| compound | symmetry | theory | V/N [Å^3/atom] |
|---|---|---|---|
| orthorhombic AgHg2BS4 | #31 | r2SCAN meta-GGA | 20.8 |
| orthorhombic AgMg2AlS4 | #31 | r2SCAN+rVV10 | 21.8 |
| tetragonal NaPt5Be4 | #123 | r2SCAN meta-GGA | 12.6 |
| Sr3Zn3Al | Cmcm | r2SCAN meta-GGA | 27.5 |